Computed values

We ran TASK on a vacant C site near the interface of SiO2 on 4H-SiC(1-100) (interface 2, 1.2 Å deep in SiC (4H polytype), site with Si coordination number 4) (remark: one site in one model; a metastable level in HSE06; the same calculation in HSE06 missed its lab check) and found that its (+1/0) charge transition level above the VBM of 4H-SiC is 1.06 eV and its (0/-1) charge transition level above the VBM of 4H-SiC is 2.68 eV.